Calculations on a neutral Au vacancy defect in Au2GeSb (R-3m, rhombohedral) (28-atom host supercell, chemical potentials taken from the elemental phases) with HSE06 (remark: doubtful: it includes the strain energy of another functional's geometry) yield a defect formation energy of -0.01 eV.

Calculations on a neutral Ni vacancy defect (next to 2 Au and 6 Sn) in intermetallic Ni3Au2CuSn6 (P-3m1, trigonal) (36-atom host supercell, chemical potentials taken from the elemental phases) with PET-OMat-S (machine-learned potential) yield a defect formation energy of 0.56 eV.

With MACE-MPA-0+D3(BJ) (machine-learned potential), we obtain for neutral antisite Hg on the Zn sublattice (site 2 of 5) in Hg3Zn5S8 (mercury zinc sulfide) (Pm, monoclinic) (32-atom host supercell, chemical potentials taken from the elemental phases) a defect formation energy of 1.29 eV.

With r2SCAN, we obtain for a neutral Zr vacancy defect (site 2 of 4) in Zr4Mo4CN7 (Pm, monoclinic) (32-atom host supercell, chemical potentials taken from the elemental phases) a defect formation energy of 2.56 eV.

With PBEsol, we obtain for a neutral Pb-on-S antisite (site 3 of 5) in Pb3Cd3S5Se (P1) (24-atom cell, from the pure elements) a defect formation energy of 3.15 eV.

Calculations on a neutral Ga vacancy (next to 1 N) in Ga2NAs (Cm) (32-atom cell, from the pure elements) with r2SCAN yield a defect formation energy of 1.82 eV.

Calculations on neutral antisite Mg on the Ca sublattice in Ca2MgZn4Ge3 (calcium magnesium zinc germanide) (P-4m2, tetragonal) (30-atom host supercell, chemical potentials taken from the elemental phases) with PET-MAD-S 1.6 (machine-learned potential) yield a defect formation energy of 2.04 eV.

With PBEsol, we obtain for neutral antisite Zn on the Sr sublattice (12-fold site) in intermetallic SrCa3Zn (Cm, monoclinic) (30-atom host supercell, chemical potentials taken from the elemental phases) a defect formation energy of 0.58 eV.

Calculations on a neutral Kr interstitial in SrLu2O4 (Cmcm) (28-atom cell, from the pure elements) with PET-OMat-S (machine-learned potential) yield a defect formation energy of 6.64 eV.

Calculations on a neutral As vacancy defect in ZnMnAsO (P4/nmm, tetragonal) (32-atom host supercell, chemical potentials taken from the elemental phases) with r2SCAN (remark: doubtful) yield a defect formation energy of 0.87 eV.

Calculations on neutral antisite Pd on the Ag sublattice in La2Pd3AgP4 (lanthanum palladium silver phosphide) (P-4m2, tetragonal) (40-atom host supercell, chemical potentials taken from the elemental phases) with r2SCAN+SOC yield a defect formation energy of -1.04 eV.

With PBEsol, we obtain for a neutral Mg vacancy defect (site 2 of 2) in Mg2ScSbO6 (R3, rhombohedral) (40-atom host supercell, chemical potentials taken from the elemental phases) a defect formation energy of 8.97 eV.

With r2SCAN+SOC, we obtain for a neutral Pt vacancy in BaRhPtIn2 (P4/nmm) (30-atom cell, from the pure elements) (remark: doubtful: it includes the strain energy of another functional's geometry) a defect formation energy of 1.75 eV.

With PBEsol, we obtain for a neutral Zn vacancy (site 3 of 3) in Cd3HgZn3S7 (R3m) (42-atom cell, from the pure elements) (remark: doubtful) a defect formation energy of 4.04 eV.

Calculations on neutral antisite Ga on the Y sublattice in Mg3Y3CuZnGa (P3, trigonal) (27-atom host supercell, chemical potentials taken from the elemental phases) with HSE06 (remark: doubtful: it includes the strain energy of another functional's geometry) yield a defect formation energy of 1.60 eV.

Calculations on a neutral B interstitial in intermetallic UCu4Al8 (I4/mmm, tetragonal) (26-atom host supercell, chemical potentials taken from the elemental phases) with SevenNet-l3i5 (machine-learned potential) yield a defect formation energy of 0.86 eV.

With r2SCAN, we obtain for a neutral Sr interstitial in SrPtTeO6 (P312, trigonal) (27-atom host supercell, chemical potentials taken from the elemental phases) a defect formation energy of -1.94 eV.

Calculations on a neutral Pt vacancy defect in intermetallic PtAuBi6 (C2/m, monoclinic) (32-atom host supercell, chemical potentials taken from the elemental phases) with r2SCAN (remark: doubtful) yield a defect formation energy of 1.09 eV.

With WC, we obtain for a neutral Ca-on-Ba antisite (site 1 of 4) in Ba9SrCa2 (P4/mmm) (24-atom cell, from the pure elements) (remark: doubtful: it includes the strain energy of another functional's geometry) a defect formation energy of 0.26 eV.

With r2SCAN, we obtain for a neutral Pb vacancy defect (next to 4 Se and 2 Te) in Mg2Pb2Se3Te (P1, triclinic) (32-atom host supercell, chemical potentials taken from the elemental phases) a defect formation energy of 2.21 eV.

Calculations on a neutral H interstitial in Zr2S3 (zirconium sulfide) (R-3, rhombohedral) (Zr-rich environment, 40 atoms per supercell) with vdW-DF3-opt1 (remark: doubtful: it includes the strain energy of another functional's geometry) yield a defect formation energy of 0.38 eV.

With PBEsol, we obtain for neutral antisite Co on the Ti sublattice (11-fold site) in Ti6CoS2 (titanium cobalt sulfide) (P31m, trigonal) (27-atom host supercell, chemical potentials taken from the elemental phases) a defect formation energy of 1.48 eV.

With AM05, we obtain for a neutral O interstitial in Ba2LaTaO6 (barium lanthanum tantalum oxide) (R-3, rhombohedral) (30-atom host supercell, chemical potentials taken from the elemental phases) a defect formation energy of 0.55 eV.

Calculations on a neutral Te vacancy defect in La6Bi3SbTe2 (C2/m, monoclinic) (36-atom host supercell, chemical potentials taken from the elemental phases) with r2SCAN+D3(BJ) (remark: doubtful: it includes the strain energy of another functional's geometry) yield a defect formation energy of 4.89 eV.

With PBEsol, we obtain for neutral antisite Si on the Pt sublattice (site 2 of 3) in Sc2Pt4ZnSi3 (scandium platinum zinc silicide) (P-4m2, tetragonal) (30-atom host supercell, chemical potentials taken from the elemental phases) a defect formation energy of 1.45 eV.

Calculations on a neutral Ru vacancy (site 2 of 2) in Ti8Ru3Pd (P4/mmm) (48-atom cell, from the pure elements) with PBEsol yield a defect formation energy of 2.78 eV.

Calculations on a neutral Sc vacancy (next to 7 Ag, 1 Bi and 6 Sc) in Sc6Ag5Bi (Immm) (24-atom cell, from the pure elements) with PBEsol (remark: doubtful: it relaxed to a cell whose proportions differ from the given one's by over 8%) yield a defect formation energy of 1.50 eV.

With LDA, we obtain for a neutral Cu-on-Ga antisite in Mg4CuGa (C2/c) (24-atom cell, from the pure elements) (remark: doubtful: it includes the strain energy of another functional's geometry) a defect formation energy of 0.69 eV.

With r2SCAN, we obtain for neutral antisite Te on the S sublattice (next to 1 Nb and 2 Re) in NbReS2Te2 (Imm2, orthorhombic) (36-atom host supercell, chemical potentials taken from the elemental phases) a defect formation energy of 1.23 eV.

With HSE06, we obtain for a neutral Rh interstitial in Y6RhTe2 (yttrium rhodium telluride) (P31m, trigonal) (27-atom host supercell, chemical potentials taken from the elemental phases) (remark: doubtful: it includes the strain energy of another functional's geometry) a defect formation energy of -0.51 eV.

Calculations on a neutral Te vacancy in AuBi2Te (R-3m) (28-atom cell, from the pure elements) with vdW-DF (remark: doubtful: it includes the strain energy of another functional's geometry) yield a defect formation energy of -0.11 eV.

With PET-OMat-S (machine-learned potential), we obtain for a neutral Al vacancy (site 3 of 4) in Ga2Al4As3Sb3 (Pm) (24-atom cell, from the pure elements) a defect formation energy of 2.01 eV.